DFT results

crystal; system; theory; remark; Hf 4f7/2 BE (vs. E_vac of the adsorbate-free surface, one-point calibration to experiment) [eV]
clean (-111)-oriented monoclinic HfO2 surface; "surface Hf atom (bonded to 6 O, and to C of the adsorbate; 1.3 Å below the adsorbate-free surface's top heavy atom; one of 3 alike) beside intact adsorbed MgCp2, coverage 0.76 × 10¹⁴ cm⁻²"; HSE06 ΔSCF on r²SCAN+rVV10 geometries; "its lab check passed, but had no case like this; partly dissociated, with a bond stretched by over 18%; its calibration, in a metal, may not carry over; less sure for a transition metal in a compound"; 21.64